Calculated properties

ordered AgInS₀.₅Te₁.₅ in C2
functional: TM
remark: doubtful: this method may have relaxed the cell to another structure than the given one
calculated band gap: 0.7 eV

Cd₄BeSSe₄ in R3m, (112̄0) surface, 8.2-Å-thick slab
functional: HSE
calculated band gap: 2.5 eV

CoTa₈ in I4/mmm, (110) surface, 6.8-Å-thick slab
functional: optB88-vdW
work function: 4.6 eV

SnZnCa in Pnma, (001) surface, 4.0-Å-thick slab
functional: GGA-PBEsol
ionization potential: 2.9 eV

Ni₃Fr₂Te₄ in Fmmm, (110) surface, 11.4-Å-thick slab
functional: r²SCAN
work function: 3.2 eV

tungstyl chloride in Cc, freestanding sheet, thickness 1 layer
functional: HSE12s
electron affinity: 5.8 eV

cubic Laves phase Cr₂Ta, Li_Cr, Li doping level: 25%
functional: r²SCAN
density of states within about 0.4 eV of the Fermi level: 0.882 states/eV per atom

Zr₃CAs in Cmcm, P_As, site fraction 1/6
functional: GGA-PBEsol
substitution energy: -0.4 eV

Sc₄S in R3̄m
functional: r2SCAN+rVV10
calculated band gap: 0.0 eV

Al₃CuTi₂ in P3m1
functional: WC
remark: doubtful: it includes the strain energy of another functional's geometry
formation energy: -0.2 eV per atom

ordered Rb₀.₅Na₀.₅MgP in P4mm
functional: optB88-vdW
elastic constant C13: 17.82 GPa
elastic constant C33: 27.81 GPa
elastic constant C44: 8.44 GPa
Poisson's ratio (Hill average): 0.267

NiNbTe₅ in P2₁/m, Zn_Ni, site fraction 1/4
functional: r2SCAN+rVV10
lattice constant a: 3.701 Å
lattice constant b: 15.19 Å
lattice constant c: 7.000 Å
mean distance from the doped site to its 6 nearest neighbours: 2.735 Å
change in volume per atom: 1.946 %